Simulation summary

- vacant Si site on the Si-terminated (10-11) facet of NbSi₂ in the C40 structure, surface reconstructed within the as-cleaved cell, lowest-energy structure found: RPBE (remark: the same calculation in r2SCAN missed its lab check on pure metals' adatoms; its lowest form is 2 × Si vacancy plus Si adatom; a lower path may exist; this form of the face wouldn't be stable in equilibrium) transition-state energy above the lowest-lying metastable state on the migration path across [010] 1.00 eV, E‡ for migration at right angles to [010], relative to the unreconstructed defect configuration 1.01 eV